Computed values

r2SCAN+rVV10//rev-vdW-DF2 run on the reaction AlI3* → AlI2* + I* on Al/Sc-terminated Al3Sc(111) precovered with 8.6 Cl per nm², 1.16 nm² cell (remark: the same calculation in rev-vdW-DF2 missed its lab check on clean surfaces' barriers; the saddle has no imaginary mode on a rigid slab; it binds differently on the clean surface) finished: energy of the transition state less that on the clean surface, both relative to the gas = 2.58 eV
r2SCAN on r2SCAN+rVV10 geometries run on hydroxylated α-Al2O3(0001) substrate with 5.1 × 10¹⁴ terminal and 5.1 × 10¹⁴ bridging OH groups per cm², surface O atom (bonded to 3 Al; accepting an H bond from O; 2.4 Å below the adsorbate-free surface's top heavy atom) beside intact adsorbed acetylacetone (enol), coverage = 0.73/nm2 (remark: a bond of the surface opens) finished: Bader charge of O (ground state) = -1.63 e, Bader charge of O (with the core hole, counting its charge) = -0.94 e
dielectric-dependent r2SCAN hybrid on r2SCAN geometries run on GaSb (F-43m), O on Sb's site at the Sb core of the 30° Shockley partial, Burgers vector 1/6⟨112⟩, line along ⟨110⟩, glide plane (111), core structure: glide set, with its core atoms paired along the line, one defect per 17.3 Å of line (remark: the same calculation in r2SCAN missed its lab check in Si; includes the potential of a charged line, which depends on the cell; an electronic state is unsure) finished: binding energy to the dislocation (positive if they attract, charge -1) = 1.50 eV
r2SCAN ΔSCF run on amorphous In-Ga-Zn oxide (In:Ga:Zn = 3:2:1), In atom (with a share of the trapped electrons; neighbours O at 2.13, 2.19 and 2.25 Å; nearest metal In at 2.90 Å; 4.35 Å from the defect) at interstitial H (charge -1; as a hydroxyl; nearest metals In at 2.6 Å, Zn at 2.6 Å, In at 2.7 Å, Ga at 2.8 Å and Ga at 3.0 Å) (remark: not checked against measurements; a learned potential made the glass; it may ionize in a larger cell; metals trap two of the electrons, and in HSE06 such forms are almost never as stable as charge +1; without the cell's charged background, about 0.2 eV higher per unit of positive charge) finished: core-level In 3d binding-energy shift (relative to its element's mean in the defect-free film) = -0.44 eV